Computed values

Compound	Space group	Theory	Remark	Formation energy from the elements [eV atom⁻¹]
PbGe3O8	Immm	DFT-PBE	doubtful: it includes the strain energy of another functional's geometry	-1.2